| Formula | Functional | log10 of the free hole concentration p in cm⁻³ | Acceptor ionization energy [eV] | Dopant supersaturation [eV] |
|---|---|---|---|---|
| 10^20.4 cm⁻³ Zn-doped GaAs from growth at 1000 °C and anion share 0.5 | VASP (PBEsol with hybrid band edges) | 20.21 | 0.0223 | 0.0367 |